First-principles data

HSE06 ΔSCF on r2SCAN geometries gives a scandium dopant on an indium site (Sc_{In}) in bixbyite indium oxide (charge 0, on the In site with 6 O at 2.13 to 2.23 Å, atom: In with 6 O at 2.13 to 2.24 Å, 3.4 Å from the defect) (remark: such values missed their lab check, which had only other elements) an indium 3d core-electron binding energy minus its value at the same site in the defect-free lattice of -0.02 eV and an In 3d core-level binding energy shift relative to the average over In sites in the perfect crystal of -0.01 eV.
rev-vdW-DF2 gives nitrogen outdiffusion at the ruthenium (0001) surface (the most weakly bound atom of an adsorbed layer of 5.2 N atoms/nm² (3 per cell), with the others left on the surface, from its most stable site 2.15 to 4.3 Å deep to that up to 2.15 Å deep) (remark: not checked against measurements) an overall activation barrier E_a (not ZPE-corrected) of 1.36 eV, a zero-point energy correction to the barrier of 0 eV and a pre-exponential factor at 300 °C of 5.8e+12 s⁻¹.
rev-vdW-DF2//r2SCAN+rVV10 gives the reaction Si-H* + MoO2Br2 → Si-(MoO2Br2·H)* on H/Si(100)-(2×1) at one H per dimer atom (1.18 nm² cell) (remark: r2SCAN+rVV10 missed its lab check on barriers) an activation barrier from the adsorbed state of 0.70 eV and a saddle-point energy relative to the isolated reactants of 0.29 eV.
rev-vdW-DF2 predicts that adsorbed H atom on Ir(111) has a net charge of the adsorbed species by Bader analysis of -0.06 e, an adsorption-induced work function shift Δφ for a surface area of 1.03 nm² per adsorbate of -0.02 eV and a highest adsorbate normal-mode frequency (harmonic approximation) of 2122 cm-1.